amorphous InGaZnO4 of low density (5.24 g/cm³), O atom (neighbours Ga at 1.84 Å (which has 4 O), Zn at 1.88 Å (3 O), In at 2.15 Å (5 O); 2.98 Å from the defect) at an O vacancy (charge +2; the missing O was bonded to 1 In, 1 Ga and 1 Zn; nearest metals In at 2.2 Å, Zn at 2.2 Å, Ga at 2.8 Å, Zn at 3.1 Å and In at 3.5 Å), 1 eV broadening, energy scale calibrated to ZnO's measured peak; r2SCAN with half a core hole (remark: such values missed their lab check; a learned potential made the glass; includes a lasting rearrangement of the glass); O K-edge absorption onset at a cross section of 0.25 Mb 532.05 eV; O K-edge XAS centroid (528–548 eV) 538.87 eV; oxygen K-edge absorption peak energy (1st of 3 peaks) 533.7 eV; position of the 2nd of 3 oxygen K-edge absorption peaks 536.6 eV; energy of the 3rd of 3 peaks in the O K-edge XAS spectrum 543.6 eV
amorphous InGaZnO_x (In/Ga/Zn molar ratio 2/1/1), O atom (neighbours Ga at 1.87 Å (which has 5 O), In at 2.09 Å (4 O), In at 2.19 Å (5 O); 1.52 Å from the defect) at an O vacancy (charge +2; the missing O was bonded to 2 In, 1 Ga and 1 Zn; nearest metals In at 2.1 Å, Zn at 2.4 Å, Ga at 2.4 Å, In at 2.7 Å and In at 3.5 Å), broadening = 1 eV, energy calibrated to expt. ZnO peak; r2SCAN with half a core hole (remark: such values missed their lab check; a learned potential made the glass; the structure isn't a minimum in HSE06); O K-edge absorption onset at a cross section of 0.25 Mb 531.61 eV; O K-edge XAS centroid (528–548 eV) 538.76 eV; oxygen K-edge absorption peak energy (1st of 5 peaks) 534.5 eV; position of the 2nd of 5 oxygen K-edge absorption peaks 536.8 eV; energy of the 3rd of 5 peaks in the O K-edge XAS spectrum 539.1 eV; position of the 4th of 5 absorption peaks at the O K edge 544.1 eV
amorphous In-Ga-Zn oxide (In:Ga:Zn = 2:1:2), O atom (neighbours Ga at 1.88 Å (which has 5 O), Zn at 1.99 Å (4 O), In at 2.09 Å (5 O)), defect-free, quenched sample 1, 1 eV broadening, energy scale calibrated to ZnO's measured peak; r2SCAN with half a core hole (remark: such values missed their lab check; a learned potential made the glass); O K-edge absorption onset at a cross section of 0.25 Mb 531.41 eV; O K-edge XAS centroid (528–548 eV) 538.64 eV; oxygen K-edge absorption peak energy (1st of 2 peaks) 535.4 eV; position of the 2nd of 2 oxygen K-edge absorption peaks 542.5 eV
amorphous InGaZnO_x (In/Ga/Zn molar ratio 3/1/1), O atom (neighbours Ga at 1.83 Å (which has 4 O), Ga at 1.89 Å (5 O), Zn at 1.97 Å (5 O)), defect-free quenched configuration #4, spectral broadening 1 eV, measured ZnO peak used as the energy calibration standard; r2SCAN with half a core hole (remark: such values missed their lab check; a learned potential made the glass); O K-edge absorption onset at a cross section of 0.25 Mb 533.06 eV; O K-edge XAS centroid (528–548 eV) 539.12 eV; O K-edge absorption peak energy (single peak) 538.0 eV
amorphous In-Zn-O with In:Zn = 1:3, mean spectrum of 8 random O atoms, defect-free quenched configuration #1, spectral broadening 1 eV, measured ZnO peak used as the energy calibration standard; r2SCAN with half a core hole (remark: such values missed their lab check; a learned potential made the glass); O K-edge absorption onset at a cross section of 0.25 Mb 531.58 eV; O K-edge XAS centroid (528–548 eV) 538.67 eV; oxygen K-edge absorption peak energy (1st of 2 peaks) 535.8 eV; position of the 2nd of 2 oxygen K-edge absorption peaks 537.9 eV
amorphous InGaZnO_x (In/Ga/Zn molar ratio 4/1/1), O atom (neighbours In at 2.05 Å (which has 5 O), In at 2.11 Å (6 O), Zn at 2.16 Å (5 O), In at 2.19 Å (6 O)), defect-free quenched configuration #3, spectral broadening 1 eV, measured ZnO peak used as the energy calibration standard; r2SCAN with half a core hole (remark: such values missed their lab check; a learned potential made the glass); O K-edge absorption onset at a cross section of 0.25 Mb 531.53 eV; O K-edge XAS centroid (528–548 eV) 538.76 eV; oxygen K-edge absorption peak energy (1st of 3 peaks) 533.4 eV; position of the 2nd of 3 oxygen K-edge absorption peaks 540.0 eV; energy of the 3rd of 3 peaks in the O K-edge XAS spectrum 545.4 eV
amorphous InGaZnO_x (In/Ga/Zn molar ratio 1/3/2), O atom (of a hydroxyl; neighbours Zn at 2.08 Å (which has 5 O), In at 2.27 Å (6 O), In at 2.32 Å (6 O); H at 0.971 Å; 0.97 Å from the defect) at interstitial H (charge +1; as a hydroxyl; nearest metals Zn at 2.4 Å, In at 2.5 Å, In at 2.8 Å, Ga at 2.9 Å and Zn at 2.9 Å), broadening = 1 eV, energy calibrated to expt. ZnO peak; LAK with a full core hole on r2SCAN geometries (remark: such values missed their lab check; a learned potential made the glass); O K-edge absorption onset at a cross section of 0.25 Mb 533.35 eV; O K-edge XAS centroid (528–548 eV) 539.04 eV; oxygen K-edge absorption peak energy (1st of 2 peaks) 534.8 eV; position of the 2nd of 2 oxygen K-edge absorption peaks 539.3 eV
amorphous In-Ga-Zn oxide (In:Ga:Zn = 5:1:6), O atom (neighbours In at 2.09 Å (which has 5 O), In at 2.18 Å (6 O), In at 2.21 Å (5 O), Zn at 2.25 Å (4 O)), defect-free, quenched sample 3, rearranged to a lower form, 1 eV broadening, energy scale calibrated to ZnO's measured peak; r2SCAN with half a core hole (remark: such values missed their lab check; a learned potential made the glass); O K-edge absorption onset at a cross section of 0.25 Mb 531.14 eV; O K-edge XAS centroid (528–548 eV) 538.11 eV; oxygen K-edge absorption peak energy (1st of 2 peaks) 533.5 eV; position of the 2nd of 2 oxygen K-edge absorption peaks 536.8 eV
amorphous InGaZnO_x (In/Ga/Zn molar ratio 1/2/1), O atom (neighbours Ga at 1.86 Å (which has 3 O), Ga at 1.89 Å (5 O), Zn at 1.93 Å (4 O); 2.48 Å from the defect) at an O vacancy (charge 0; the missing O was bonded to 2 Ga and 1 Zn; nearest metals Ga at 1.5 Å, Ga at 1.6 Å, Zn at 2.1 Å, Zn at 3.4 Å and Ga at 3.5 Å), broadening = 1 eV, energy calibrated to expt. ZnO peak; r2SCAN with half a core hole (remark: such values missed their lab check; a learned potential made the glass); O K-edge absorption onset at a cross section of 0.25 Mb 532.00 eV; O K-edge XAS centroid (528–548 eV) 539.32 eV; oxygen K-edge absorption peak energy (1st of 4 peaks) 534.4 eV; position of the 2nd of 4 oxygen K-edge absorption peaks 536.4 eV; energy of the 3rd of 4 peaks in the O K-edge XAS spectrum 538.6 eV; position of the 4th of 4 absorption peaks at the O K edge 543.5 eV
amorphous In-Ga-O with In:Ga = 1:1, O atom (of a hydroxyl; neighbours Ga at 1.88 Å (which has 4 O), Ga at 2.12 Å (5 O), In at 2.39 Å (6 O); H at 0.999 Å; 1.0 Å from the defect) at interstitial H (charge +1; as a hydroxyl; nearest metals Ga at 2.3 Å, Ga at 2.3 Å, Ga at 2.5 Å, Ga at 2.9 Å and In at 3.2 Å), broadening = 1 eV, energy calibrated to expt. ZnO peak; r2SCAN with a full core hole (remark: such values missed their lab check; a learned potential made the glass); O K-edge absorption onset at a cross section of 0.25 Mb 533.83 eV; O K-edge XAS centroid (528–548 eV) 539.79 eV; oxygen K-edge absorption peak energy (1st of 3 peaks) 535.4 eV; position of the 2nd of 3 oxygen K-edge absorption peaks 538.0 eV; energy of the 3rd of 3 peaks in the O K-edge XAS spectrum 540.1 eV
amorphous form of Ga$_2$O$_3$, O atom (neighbours Ga at 1.86 Å (which has 5 O), Ga at 1.89 Å (4 O), Ga at 1.91 Å (5 O); 2.31 Å from the defect) at an O vacancy (charge +2; the missing O was bonded to 4 Ga; nearest metals Ga at 1.9 Å, Ga at 2.1 Å, Ga at 2.4 Å, Ga at 2.6 Å and Ga at 3.1 Å), broadening = 1 eV, energy calibrated to expt. ZnO peak; LAK with a full core hole on r2SCAN geometries (remark: such values missed their lab check; a learned potential made the glass); O K-edge absorption onset at a cross section of 0.25 Mb 533.07 eV; O K-edge XAS centroid (528–548 eV) 538.97 eV; O K-edge absorption peak energy (single peak) 534.8 eV
amorphous InGaZnO_x (In/Ga/Zn molar ratio 4/2/3), O atom (of a hydroxyl; neighbours Zn at 2.00 Å (which has 4 O), In at 2.13 Å (6 O), In at 2.22 Å (6 O); H at 1.026 Å; 1.03 Å from the defect) at interstitial H (charge +1; as a hydroxyl; nearest metals Zn at 2.2 Å, Zn at 2.6 Å, In at 2.6 Å, In at 2.7 Å and In at 2.8 Å), broadening = 1 eV, energy calibrated to expt. ZnO peak; r2SCAN with a full core hole (remark: such values missed their lab check; a learned potential made the glass); O K-edge absorption onset at a cross section of 0.25 Mb 533.62 eV; O K-edge XAS centroid (528–548 eV) 539.71 eV; O K-edge absorption peak energy (single peak) 539.0 eV
amorphous In-Ga-Zn oxide (In:Ga:Zn = 1:1:4), O atom (neighbours Zn at 1.92 Å (which has 4 O), Zn at 2.00 Å (4 O), Zn at 2.01 Å (4 O), Zn at 2.05 Å (4 O); 2.42 Å from the defect) at an O vacancy (charge +2; the missing O was bonded to 1 Ga and 3 Zn; nearest metals Zn at 2.2 Å, Zn at 2.4 Å, Ga at 2.4 Å, Zn at 2.6 Å and Ga at 3.1 Å), 1 eV broadening, energy scale calibrated to ZnO's measured peak; r2SCAN with a full core hole (remark: such values missed their lab check; a learned potential made the glass); O K-edge absorption onset at a cross section of 0.25 Mb 532.26 eV; O K-edge XAS centroid (528–548 eV) 538.52 eV; oxygen K-edge absorption peak energy (1st of 3 peaks) 534.0 eV; position of the 2nd of 3 oxygen K-edge absorption peaks 538.7 eV; energy of the 3rd of 3 peaks in the O K-edge XAS spectrum 545.6 eV
amorphous In-Ga oxide (In:Ga = 3:1), O atom (neighbours In at 2.09 Å (which has 6 O), In at 2.12 Å (6 O), In at 2.18 Å (6 O), In at 2.31 Å (5 O)), defect-free, quenched sample 1, 1 eV broadening, energy scale calibrated to ZnO's measured peak; LAK with a full core hole on r2SCAN geometries (remark: such values missed their lab check; a learned potential made the glass); O K-edge absorption onset at a cross section of 0.25 Mb 531.96 eV; O K-edge XAS centroid (528–548 eV) 538.36 eV; oxygen K-edge absorption peak energy (1st of 2 peaks) 533.8 eV; position of the 2nd of 2 oxygen K-edge absorption peaks 538.6 eV
amorphous InGaZnO_x (In/Ga/Zn molar ratio 1/1/2), O atom (neighbours Zn at 1.92 Å (which has 4 O), Zn at 1.97 Å (6 O), In at 2.12 Å (5 O), Ga at 2.17 Å (6 O); 2.95 Å from the defect) at an O vacancy (charge 0; the missing O was bonded to 1 In, 1 Ga and 2 Zn; nearest metals Zn at 1.8 Å, Ga at 2.1 Å, In at 2.5 Å, Zn at 2.6 Å and Zn at 2.9 Å), broadening = 1 eV, energy calibrated to expt. ZnO peak; r2SCAN with a full core hole (remark: such values missed their lab check; a learned potential made the glass); O K-edge absorption onset at a cross section of 0.25 Mb 531.49 eV; O K-edge XAS centroid (528–548 eV) 538.73 eV; oxygen K-edge absorption peak energy (1st of 3 peaks) 535.2 eV; position of the 2nd of 3 oxygen K-edge absorption peaks 538.6 eV; energy of the 3rd of 3 peaks in the O K-edge XAS spectrum 546.8 eV
amorphous In-Zn-O with In:Zn = 1:1, O atom (neighbours Zn at 1.85 Å (which has 3 O), In at 2.09 Å (5 O), Zn at 2.10 Å (4 O), Zn at 2.22 Å (4 O); 2.76 Å from the defect) at an O vacancy (charge 0; the missing O was bonded to 2 In and 3 Zn; nearest metals Zn at 1.7 Å, In at 2.0 Å, Zn at 2.2 Å, Zn at 2.6 Å and In at 2.6 Å), broadening = 1 eV, energy calibrated to expt. ZnO peak; LAK with a full core hole on r2SCAN geometries (remark: such values missed their lab check; a learned potential made the glass); O K-edge absorption onset at a cross section of 0.25 Mb 531.43 eV; O K-edge XAS centroid (528–548 eV) 538.34 eV; oxygen K-edge absorption peak energy (1st of 3 peaks) 533.5 eV; position of the 2nd of 3 oxygen K-edge absorption peaks 537.0 eV; energy of the 3rd of 3 peaks in the O K-edge XAS spectrum 546.5 eV